Computed values

[DFT-r2SCAN] InGaSe2, sheet, on the lattice of InGaS2: calculated band gap = 2.11 eV